Simulation summary

DFT (PBEsol) predicts that the (11-20) surface of delafossite PdCoO2 (R-3m) (4.3 Å film) (remark: doubtful: it includes the strain energy of another functional's geometry) has a specific surface energy of 1.76 J m⁻².
rigid-ion Morse (force field) gives a (11-20)-oriented surface of rhombohedral Mg3ZnO4 (R-3m) (7.6 Å slab) a specific surface energy of 2.00 J m⁻².